DFT results

Within r2SCAN, GaAg3Mg2 (P2/m, no. 10) is found to have a formation enthalpy of -0.13 eV per atom.

Hf4CNS2 (P-3m1, no. 164) was studied in r2SCAN, where its formation enthalpy equals -1.57 eV per atom.

Within r2SCAN, Ca19Sr (P4/mmm, no. 123) is found to have a formation enthalpy of 0.00 eV per atom.

Bi2LaCs3Te6 (C2/m, no. 12) was studied in r²SCAN+rVV10, where its formation enthalpy equals -1.07 eV per atom.